First-principles data

diamond cubic Si [Fd-3m], interstitial V, charge +2, 3 unpaired electrons, no free-carrier scattering; PBEsol (partly with r2SCAN force constants) + T-matrix and Boltzmann transport (remark: the same calculation in r2SCAN missed its lab check on dopants that give free carriers; leaves out scattering by the defect's spin or reorientation); concentration of defects at which the phonon thermal conductivity at room temperature falls by 10%: 1.5e+19 cm^-3; concentration of defects at which the phonon thermal conductivity at room temperature falls by 50%: 2.2e+20 cm^-3
zinc blende GeSi, Zn_i, ordered cell, neutral defect; r2SCAN + T-matrix and Boltzmann transport (remark: this method missed its lab check; the real, disordered material conducts heat much less well); concentration of defects at which the phonon thermal conductivity at room temperature falls by 10%: 2.4e+18 cm^-3; concentration of defects at which the phonon thermal conductivity at room temperature falls by 50%: 4.6e+19 cm^-3